Computed values

monoclinic GaTe (#12), free-standing 2D crystal, 2 monolayers | PBE+D3(BJ) | ionization potential 4.91 eV [experiment: GaTe (C2/m): ionisation energy = 4.95 eV]
BSb (F-43m), (110) surface, 3.7 Å film | HSE03 | ionization potential 5.24 eV
ordered Hg$_{0.8}$Zn$_{0.2}$Te(100) (#44), 6.7 Å thin film | optB88-vdW | ionization potential 5.04 eV
BaLiTeF(100) (#129), 4.5 Å thin film | rSCAN | ionization potential 5.05 eV
CdI2-type HfS$_2$, free-standing 2D crystal, 4 monolayers | DFT (LDA) | ionization potential 6.47 eV
Si2GeSn (R3m), (11-20) surface, 8.3 Å film, hydrogen-capped | hybrid DFT (HSE06) | ionization potential 4.92 eV
zinc-blende SiGe (F-43m), (110) surface, 5.9 Å film, hydrogen-capped | PW91 | ionization potential 4.78 eV
villiaumite (NaF), (001)-oriented surface, 11.4 Å thin film | DFT (r2SCAN) | ionization potential 7.19 eV
GaP, slab model of the (110) surface, around 8 angstroms thick, outermost phosphorus swapped out for arsenic | hybrid DFT (HSE06) | ionization potential 5.42 eV
2H-WTe$_2$, free-standing 2D crystal, 3 monolayers | hybrid DFT (HSE06) | ionization potential 4.96 eV
InAlN2 (Pmn21), (100) surface, 6.6 Å film | HSE06@PBE | ionization potential 6.38 eV
Te-I(0001), 11.9 Å thin film | PBE+D3(BJ) | ionization potential 5.30 eV [experiment: Te (P3121): ionisation energy = 4.9 eV (photoemission threshold)]
corundum-type In$_2$O$_3$(0001), 7.3 Å thin film | r2SCAN+D4 | ionization potential 6.72 eV [experiment: In2O3 (Ia-3): ionisation energy = 8.15 eV]
ordered GaSe$_{0.5}$S$_{0.5}$, neutral missing Se atom in a sheet, 36-atom simulation cell | rev-vdW-DF2 (remark: doubtful) | ionization potential 5.96 eV
SiO$_2$(010) (#33), 17.8 Å thin film | DFT (PBE) | ionization potential 8.05 eV [experiment: SiO2 (amorphous): ionisation energy = 9.4 eV]
CaPbTe2, (11-20) film, about 9 Å thick ({110} on the underlying cubic axes), with S for the outermost Te | DFT (LDA) | ionization potential 4.66 eV
In$_2$GaSb$_3$(100) (#119), 9.0 Å thin film | PBEsol+D3(BJ) | ionization potential 4.54 eV
CdHgSSe(11$\bar{2}$0) (#156), 4.2 Å thin film | DFT (LDA) | ionization potential 5.88 eV
α-Al2O3 (R-3c), (0001) surface, 8.7 Å film | PBEsol+D3(BJ) | ionization potential 6.55 eV
InGa2Sb3 (I-4m2), (100) surface, 8.8 Å film | r2SCAN+rVV10 | ionization potential 4.71 eV
InP, slab model of the (110) surface, around 12 angstroms thick, outermost phosphorus swapped out for antimony | DFT (PBE) | ionization potential 4.20 eV
wurtzite ZnTe(11$\bar{2}$0), 8.5 Å thin film | DFT (PBEsol) | ionization potential 5.35 eV [experiment: ZnTe (cubic): ionisation energy = 5.76 eV (298 K, photoelectric threshold)]
Sn$_2$Ge$_2$SeTe$_3$(010) (#8), 6.5 Å thin film | RPBE | ionization potential 4.57 eV
AlVC$_2$(11$\bar{2}$0) (#160), 4.9 Å thin film | DFT (PBEsol) | ionization potential 4.06 eV
Si4H, sheet | DFT (PBE) | ionization potential 4.79 eV
SnGe$_4$Si(010) (#44), film thickness: 4.1 Å, termination: H | DFT (PBE) | ionization potential 4.71 eV
alpha-NaS(10$\bar{1}$0) (#189), 11.1 Å thin film | HSE06@PBE | ionization potential 4.45 eV
TlF-I, free-standing 2D crystal, 1 layer thick | HSE06@PBE | ionization potential 6.58 eV
SnSi$_2$Ge$_3$(100) (#119), film thickness: 8.2 Å, termination: H | DFT (PBEsol) | ionization potential 4.38 eV
CsCl(110) (#221), 14.0 Å thin film | PBE+D4 | ionization potential 5.17 eV [experiment: CsCl (Pm-3m): ionisation energy = 7.71 eV (photoelectric threshold)]
MgSnAs$_2$(11$\bar{2}$0) (#160), 8.7 Å thin film | vdW-DF-cx | ionization potential 5.19 eV
AgGaNBr(11$\bar{2}$0) (#160), 10.0 Å thin film | DFT (PBEsol) | ionization potential 6.25 eV